First-principles data

| Crystal | Space group | Case | Theory | Remark | ¹⁷⁷Hf Fermi contact hyperfine interaction [MHz] | ¹⁷⁷Hf anisotropic hyperfine parameter b (A∥ = a + 2b) [MHz] |
|---|---|---|---|---|---|---|
| monoclinic HfO2 | - | complex formed by a substitutional W impurity at the Hf site and a substitutional Si impurity at the Hf site, charge +1, spin 1/2, about C1 symmetry, nucleus: Hf with 7 O at 2.04 to 2.25 Å, 3.42 Å from the atom with the most spin | r2SCAN on HSE06 geometries | hardly checked against measurements for such a metal; the isotropic part lacks core polarization | 14.3 | 0.36 |
| HfZrO4 | Pc | Cr on Hf's site, polar orthorhombic phase, Hf and Zr in alternate (001) planes, charge -1, spin 3/2, about C1 symmetry, nucleus: Hf with 7 O at 2.04 to 2.26 Å, 3.43 Å from the atom with the most spin | DD-PBE0 on HSE06 geometries | hardly checked against measurements for such a metal; the isotropic part lacks core polarization | 1.93 | 0.18 |